The Fe_{Ag} defect in trigonal AgAlS2 (silver aluminum sulfide) (space group P3m1, #156) (1 out of 9) was studied in SevenNet-0 (machine-learned potential), where its ΔE_sub equals 0.64 eV.